Relaxed structures from a DFT study of As on In's site at the P core of the 90° Shockley partial in InP (F-43m)

They can include metastable forms and reference structures, such as a clean host or a free molecule. Learned potentials proposed many of the starting structures, and made any amorphous part.

The defect in the dipole's cell (AsIn287P288, charge +2), relaxed in r2SCAN:
576
Lattice="20.4103 -20.5032 0.021 22.9027 20.5032 -0.0398 0 0 16.707" pbc="T T T"
P 11.42 -10.669 0.021
In 28.261 -9.845 0.015
P 28.299 -7.285 0.017
In 8.953 -6.367 0.016
In 30.66 -6.403 0.028
P 30.797 -3.861 0.03
P 37.691 -3.929 0.002
P 8.852 -3.812 0.014
In 3.964 -2.982 0.005
In 18.925 -2.981 -0.001
In 26.087 -2.95 0.005
P 19.361 -0.448 -0.007
In 1.106 0.424 0.001
In 8.181 0.402 0.034
P 36.878 2.937 -0.011
P 22.07 2.992 -0.008
In 17.378 3.9 -0.003
In 24.484 3.869 -0.011
P 31.886 6.349 0.035
P 17.442 6.445 0.009
P 24.599 6.421 -0.005
In 19.835 7.282 -0.002
In 27.022 7.263 -0.001
In 34.308 7.252 -0.009
P 19.841 9.834 0.008
P 27.055 9.823 -0.006
In 15.042 10.622 0.025
In 22.24 10.693 -0.008
In 29.475 10.684 0.007
P 29.44 13.246 -0.014
P 22.178 13.25 -0.013
In 17.366 14.028 -0.016
In 24.587 14.103 -0.02
In 19.643 17.495 -0.032
P 3.529 -0.444 0.064
In 31.868 3.771 0.105
P 14.957 13.173 0.065
In 14.543 0.598 0.196
In 33.2 -3.069 0.307
P 33.931 -0.608 0.9
In 12.053 0.594 1.464
P 36.002 -0.624 1.742
P 12.755 -3.716 1.929
In 12.678 -6.295 2.03
P 30.054 -0.501 2.004
In 40.847 0.45 2.035
In 25.381 0.451 1.996
P 11.424 3.041 2.013
In 6.749 3.885 2.03
In 13.779 3.956 2.041
In 9.056 7.263 2.034
In 23.225 17.508 2.048
P 22.836 20.054 2.044
P 17.621 -17.507 2.086
In 20.034 -16.649 2.093
P 19.909 -14.095 2.092
P 27.076 -14.068 2.068
In 15.034 -13.261 2.096
In 22.314 -13.246 2.091
P 15.041 -10.683 2.092
P 22.282 -10.687 2.088
P 29.445 -10.693 2.085
In 31.846 -9.905 2.09
In 10.219 -9.761 2.115
In 17.467 -9.82 2.093
In 24.675 -9.828 2.094
P 31.841 -7.362 2.067
P 17.53 -7.253 2.095
P 24.723 -7.27 2.087
P 10.236 -7.176 2.102
In 19.957 -6.403 2.086
In 27.11 -6.418 2.103
P 27.228 -3.865 2.078
P 5.22 -3.819 2.105
P 20.102 -3.842 2.095
In 36.522 -3.13 2.106
In 22.519 -2.966 2.081
In 29.615 -3.03 2.114
In 7.645 -2.917 2.14
In 15.278 -2.921 2.061
P 15.903 -0.432 2.121
P 22.947 -0.428 2.057
In 4.779 0.423 2.13
In 18.276 0.429 2.11
P 4.386 2.971 2.07
P 18.506 2.986 2.087
P 25.71 2.992 2.061
In 35.552 3.728 2.077
In 28.165 3.818 2.067
In 20.897 3.856 2.086
P 35.511 6.321 2.067
P 21.004 6.413 2.09
P 28.248 6.384 2.078
P 13.828 6.5 2.071
In 30.681 7.237 2.128
In 16.24 7.265 2.091
In 23.405 7.281 2.086
P 16.234 9.815 2.113
P 23.435 9.84 2.085
P 30.71 9.817 2.094
In 18.631 10.664 2.092
In 25.849 10.695 2.083
P 18.557 13.217 2.086
P 25.807 13.256 2.074
In 20.955 14.085 2.071
In 28.226 14.125 2.077
P 20.833 16.641 2.057
In 34.22 -6.533 2.223
P 33.037 2.886 2.248
P 7.233 -0.378 2.252
P 34.173 -4 2.416
In 32.353 0.428 2.65
P 12.318 -0.416 3.855
In 28.83 0.435 4.037
In 37.094 0.437 3.993
In 11.643 -2.884 4.087
P 26.449 -0.439 4.13
P 39.564 -0.437 4.054
In 1.131 0.429 4.149
P 14.914 2.995 4.12
P 36.851 2.975 4.147
P 7.87 3.102 4.141
In 39.293 3.843 4.129
In 10.262 3.926 4.112
P 10.254 6.474 4.12
P 24.432 16.644 4.141
In 19.642 17.529 4.133
P 21.223 -17.523 4.179
In 23.623 -16.668 4.182
P 16.277 -14.102 4.179
P 23.5 -14.112 4.179
In 25.892 -13.264 4.172
In 18.697 -13.245 4.178
P 11.426 -10.676 4.194
P 18.677 -10.685 4.177
P 25.847 -10.708 4.175
In 28.237 -9.885 4.171
In 13.84 -9.762 4.172
In 21.087 -9.833 4.176
P 21.144 -7.273 4.175
P 28.254 -7.341 4.176
P 13.872 -7.179 4.151
In 30.657 -6.593 4.189
In 16.324 -6.361 4.183
In 23.54 -6.401 4.173
In 9.032 -6.238 4.193
P 30.653 -4.074 4.167
P 37.704 -3.901 4.205
P 16.436 -3.797 4.19
P 23.688 -3.847 4.168
P 9.065 -3.631 4.198
In 3.936 -2.995 4.184
In 18.9 -2.964 4.179
In 26.083 -2.979 4.162
P 3.533 -0.452 4.173
P 19.364 -0.433 4.235
In 14.709 0.415 4.194
In 21.791 0.437 4.178
P 29.362 2.946 4.181
P 22.09 2.987 4.166
In 17.306 3.837 4.163
In 24.505 3.858 4.155
P 17.399 6.399 4.182
P 24.619 6.418 4.165
P 31.884 6.354 4.242
In 34.315 7.243 4.162
In 12.645 7.29 4.169
In 19.798 7.254 4.173
In 27.041 7.273 4.166
P 12.633 9.837 4.176
P 19.816 9.811 4.179
P 27.083 9.842 4.164
In 15.046 10.614 4.213
In 22.217 10.678 4.171
In 29.505 10.73 4.174
P 22.153 13.235 4.164
P 29.51 13.311 4.158
In 17.387 14.048 4.19
In 24.565 14.089 4.157
In 31.854 3.781 4.329
P 15.013 13.155 4.266
In 8.356 0.583 4.38
In 32.933 -3.11 4.487
P 32.257 -0.632 5.125
In 10.842 0.588 5.652
P 30.179 -0.633 5.947
P 36.126 -0.496 6.134
In 40.821 0.434 6.146
In 27.098 -6.446 6.249
In 29.574 -3.117 6.221
In 25.357 0.465 6.245
P 11.431 3.039 6.177
In 20.888 3.842 6.246
In 28.134 3.846 6.249
In 13.814 3.873 6.228
In 9.057 7.258 6.218
In 23.403 7.268 6.249
P 25.798 13.238 6.24
In 28.215 14.102 6.238
P 20.828 16.652 6.226
In 23.221 17.52 6.227
P 22.846 20.069 6.193
P 17.599 -17.518 6.261
In 20.018 -16.662 6.266
P 19.899 -14.104 6.27
P 27.076 -14.074 6.273
In 22.306 -13.256 6.267
In 15.077 -13.216 6.268
P 15.058 -10.651 6.257
P 22.273 -10.695 6.268
P 29.446 -10.692 6.256
In 31.84 -9.883 6.289
In 10.221 -9.765 6.281
In 17.484 -9.809 6.266
In 24.666 -9.836 6.255
P 24.709 -7.28 6.265
P 31.84 -7.339 6.33
P 10.236 -7.179 6.278
P 17.544 -7.25 6.261
In 19.968 -6.401 6.269
In 12.676 -6.297 6.262
P 27.191 -3.897 6.262
P 5.199 -3.848 6.262
P 20.11 -3.847 6.258
P 12.743 -3.713 6.268
In 22.527 -2.974 6.259
In 36.515 -3.038 6.273
In 7.612 -2.925 6.264
In 15.246 -2.907 6.298
P 6.989 -0.435 6.315
P 22.957 -0.439 6.264
In 4.62 0.417 6.296
In 18.117 0.434 6.306
P 4.376 2.977 6.257
P 18.483 2.98 6.252
P 25.692 3.003 6.255
In 6.75 3.875 6.257
In 35.644 3.854 6.277
P 13.822 6.441 6.25
P 20.999 6.403 6.255
P 28.239 6.404 6.265
P 35.561 6.41 6.254
In 16.224 7.249 6.274
In 30.667 7.266 6.307
P 16.229 9.804 6.305
P 23.432 9.827 6.253
P 30.705 9.838 6.27
In 18.628 10.652 6.27
In 25.847 10.679 6.25
P 18.563 13.204 6.28
In 20.955 14.093 6.254
In 34.231 -6.521 6.367
P 15.657 -0.368 6.413
P 33.223 2.947 6.429
P 34.197 -3.982 6.477
In 33.853 0.481 6.808
P 10.572 -0.435 8.028
In 29.131 0.415 8.2
In 37.367 0.412 8.166
In 25.886 -13.215 8.342
P 25.864 -10.66 8.346
In 28.26 -9.843 8.327
P 28.298 -7.283 8.343
P 13.9 -7.227 8.328
In 16.338 -6.39 8.35
P 30.8 -3.859 8.345
P 16.484 -3.836 8.344
In 18.926 -2.981 8.349
In 11.27 -2.904 8.259
In 26.091 -2.945 8.332
P 39.745 -0.455 8.279
P 19.362 -0.448 8.343
P 26.643 -0.43 8.264
In 21.761 0.446 8.326
P 36.881 2.939 8.344
P 7.931 2.982 8.323
P 22.071 2.992 8.341
P 29.397 2.954 8.32
P 15 3.113 8.331
In 10.291 3.886 8.274
In 17.377 3.899 8.346
In 24.485 3.869 8.338
In 39.297 3.859 8.323
P 10.253 6.441 8.299
P 24.6 6.421 8.346
In 12.642 7.271 8.341
In 19.835 7.281 8.347
In 34.309 7.255 8.346
P 27.055 9.823 8.346
In 22.24 10.693 8.342
P 29.44 13.246 8.337
P 22.177 13.25 8.336
In 24.587 14.103 8.33
P 24.452 16.659 8.314
In 19.64 17.494 8.322
P 21.214 -17.523 8.356
In 23.611 -16.665 8.36
P 16.283 -14.087 8.361
P 23.505 -14.102 8.356
In 18.704 -13.234 8.361
P 11.42 -10.667 8.376
P 18.682 -10.672 8.36
In 13.846 -9.796 8.352
In 21.095 -9.82 8.358
P 21.165 -7.259 8.367
In 8.953 -6.367 8.368
In 23.574 -6.395 8.367
In 30.659 -6.401 8.377
P 37.685 -3.926 8.354
P 8.851 -3.812 8.367
P 23.699 -3.835 8.356
In 3.964 -2.981 8.359
P 3.529 -0.443 8.419
In 1.106 0.425 8.355
In 8.181 0.402 8.388
P 17.442 6.445 8.355
P 31.886 6.355 8.393
In 27.022 7.263 8.352
P 12.626 9.84 8.369
P 19.842 9.833 8.354
In 15.039 10.627 8.397
In 29.475 10.684 8.36
In 17.362 14.031 8.368
In 14.542 0.598 8.545
In 31.869 3.778 8.466
P 14.951 13.18 8.47
In 33.202 -3.061 8.618
P 33.938 -0.608 9.242
In 12.053 0.592 9.817
P 36.005 -0.619 10.094
P 12.753 -3.717 10.281
In 25.374 0.456 10.341
P 17.626 -17.504 10.442
In 20.038 -16.645 10.447
P 19.916 -14.09 10.447
P 27.076 -14.06 10.419
In 22.322 -13.24 10.444
P 15.04 -10.684 10.447
P 22.296 -10.678 10.445
P 29.438 -10.695 10.415
In 17.466 -9.819 10.448
In 24.691 -9.824 10.439
In 19.949 -6.399 10.447
In 27.155 -6.388 10.407
In 12.675 -6.296 10.383
P 27.217 -3.849 10.438
In 29.608 -3.076 10.408
In 22.512 -2.957 10.431
In 15.277 -2.924 10.411
P 30.059 -0.543 10.376
P 22.941 -0.422 10.411
In 40.851 0.452 10.39
P 4.387 2.976 10.423
P 11.425 3.039 10.365
P 18.506 2.985 10.435
P 25.706 2.995 10.415
In 35.551 3.724 10.431
In 28.161 3.82 10.426
In 6.749 3.888 10.384
In 13.786 3.938 10.397
In 20.897 3.856 10.435
P 35.509 6.317 10.421
P 21.006 6.412 10.438
P 28.246 6.384 10.435
P 13.842 6.479 10.43
In 9.06 7.249 10.381
In 16.252 7.253 10.446
In 23.406 7.281 10.437
P 23.437 9.84 10.434
P 30.708 9.819 10.449
In 18.647 10.658 10.446
In 25.85 10.696 10.434
P 18.58 13.212 10.445
P 25.81 13.257 10.424
In 20.973 14.087 10.427
In 28.229 14.126 10.429
P 20.835 16.642 10.41
In 23.227 17.512 10.402
P 22.84 20.058 10.401
In 15.033 -13.262 10.451
In 31.829 -9.926 10.494
In 10.217 -9.762 10.469
P 17.525 -7.252 10.453
P 24.772 -7.265 10.468
P 10.233 -7.176 10.455
P 5.221 -3.818 10.459
P 20.097 -3.839 10.451
In 36.529 -3.121 10.457
In 7.646 -2.917 10.494
P 15.903 -0.435 10.468
In 4.78 0.427 10.484
In 18.275 0.427 10.459
In 30.678 7.239 10.484
P 16.252 9.804 10.465
P 31.755 -7.301 10.603
In 34.228 -6.507 10.623
P 7.234 -0.377 10.606
P 33.035 2.872 10.605
P 34.162 -3.984 10.749
In 32.361 0.407 10.995
P 12.318 -0.418 12.208
In 37.096 0.437 12.346
In 11.642 -2.885 12.441
P 39.565 -0.437 12.407
In 28.821 0.419 12.385
P 21.234 -17.51 12.533
In 23.635 -16.65 12.536
P 16.279 -14.101 12.532
P 23.521 -14.087 12.532
In 18.7 -13.243 12.532
In 25.917 -13.233 12.526
P 11.423 -10.681 12.548
P 18.682 -10.682 12.531
P 25.89 -10.655 12.529
In 28.307 -9.902 12.525
In 13.836 -9.765 12.525
In 21.093 -9.828 12.53
P 21.154 -7.268 12.529
P 28.428 -7.273 12.531
P 13.865 -7.181 12.505
As 30.662 -6.539 12.549
In 16.314 -6.36 12.536
In 23.548 -6.391 12.527
In 9.031 -6.238 12.547
P 30.647 -4.207 12.535
P 16.43 -3.796 12.544
P 23.679 -3.839 12.521
In 3.939 -2.993 12.537
In 18.893 -2.96 12.532
In 26.065 -2.961 12.518
P 3.535 -0.449 12.527
P 26.435 -0.43 12.484
In 1.136 0.439 12.503
In 14.713 0.403 12.546
In 21.783 0.443 12.53
P 29.358 2.929 12.536
P 14.921 2.979 12.473
P 22.085 2.991 12.519
P 36.853 2.973 12.501
P 7.871 3.105 12.494
In 17.311 3.827 12.516
In 39.295 3.845 12.483
In 10.264 3.922 12.464
In 24.499 3.861 12.508
P 17.411 6.389 12.534
P 24.616 6.421 12.518
P 10.255 6.474 12.474
In 19.807 7.247 12.527
In 34.312 7.237 12.517
In 12.656 7.256 12.522
In 27.037 7.279 12.519
P 12.662 9.812 12.528
P 19.83 9.805 12.531
P 27.082 9.846 12.518
In 22.228 10.677 12.524
In 29.504 10.732 12.528
P 22.169 13.234 12.517
P 29.509 13.312 12.512
In 17.416 14.048 12.542
In 24.576 14.091 12.51
P 24.435 16.646 12.494
In 19.645 17.53 12.485
P 37.703 -3.903 12.556
P 9.065 -3.631 12.552
P 19.358 -0.43 12.588
P 31.88 6.347 12.596
In 15.078 10.593 12.566
P 15.039 13.137 12.618
In 8.357 0.584 12.733
In 31.848 3.772 12.68
In 32.971 -3.156 12.846
P 32.249 -0.697 13.458
In 10.843 0.587 14.006
P 30.165 -0.698 14.273
P 31.759 -7.286 14.509
P 36.124 -0.504 14.484
In 40.822 0.436 14.5
P 11.432 3.038 14.531
P 22.848 20.073 14.544
P 17.603 -17.516 14.613
In 20.022 -16.659 14.619
P 19.905 -14.1 14.622
P 27.075 -14.067 14.629
In 22.313 -13.25 14.622
In 15.071 -13.222 14.621
P 15.055 -10.656 14.609
P 22.287 -10.688 14.618
P 29.439 -10.698 14.633
In 31.826 -9.91 14.593
In 10.219 -9.766 14.634
In 17.48 -9.811 14.617
In 24.681 -9.834 14.618
P 17.537 -7.251 14.61
P 24.757 -7.276 14.592
P 10.233 -7.18 14.632
In 19.958 -6.399 14.615
In 12.673 -6.298 14.617
P 27.177 -3.887 14.612
P 5.2 -3.847 14.616
P 20.103 -3.844 14.609
P 12.741 -3.713 14.623
In 29.566 -3.166 14.642
In 22.517 -2.966 14.615
In 36.529 -3.04 14.632
In 7.613 -2.924 14.617
P 22.947 -0.433 14.617
In 4.621 0.42 14.649
In 25.345 0.471 14.603
P 4.377 2.981 14.611
P 18.483 2.979 14.61
P 25.687 3.007 14.608
In 20.887 3.842 14.604
In 28.127 3.85 14.596
In 35.634 3.838 14.629
In 6.75 3.878 14.61
In 13.821 3.853 14.579
P 13.837 6.418 14.598
P 21 6.402 14.614
P 28.235 6.407 14.615
P 35.555 6.397 14.606
In 9.061 7.242 14.577
In 16.236 7.235 14.625
In 23.404 7.268 14.606
P 23.434 9.827 14.61
P 30.703 9.836 14.623
In 18.645 10.645 14.621
In 25.848 10.681 14.606
P 18.588 13.198 14.624
P 25.8 13.24 14.597
In 20.974 14.095 14.604
In 28.217 14.103 14.594
P 20.831 16.653 14.578
In 23.224 17.523 14.579
In 34.246 -6.502 14.678
In 27.143 -6.421 14.653
In 15.245 -2.908 14.655
P 6.99 -0.435 14.667
In 18.116 0.434 14.663
In 30.665 7.264 14.66
P 16.249 9.789 14.656
P 15.657 -0.37 14.771
P 33.212 2.913 14.773
P 34.201 -3.982 14.858
In 33.842 0.443 15.16
P 10.572 -0.434 16.382
In 29.115 0.417 16.543
In 37.361 0.409 16.523
In 11.27 -2.904 16.614
P 39.742 -0.455 16.63
P 26.634 -0.434 16.612
In 10.291 3.885 16.629
P 21.214 -17.524 16.71
In 23.611 -16.665 16.715
P 16.282 -14.089 16.713
P 23.505 -14.103 16.711
In 18.703 -13.235 16.712
In 25.886 -13.216 16.705
P 18.68 -10.673 16.709
P 25.864 -10.661 16.709
In 13.845 -9.797 16.705
In 21.093 -9.821 16.708
P 21.163 -7.26 16.699
P 13.899 -7.228 16.681
In 16.338 -6.39 16.704
In 23.572 -6.397 16.696
P 16.483 -3.836 16.701
P 23.695 -3.837 16.699
In 21.761 0.446 16.686
P 7.93 2.981 16.675
P 29.394 2.955 16.655
P 15.001 3.113 16.692
In 39.295 3.857 16.675
P 10.253 6.44 16.659
In 12.643 7.269 16.666
P 12.628 9.837 16.669
P 24.452 16.659 16.667
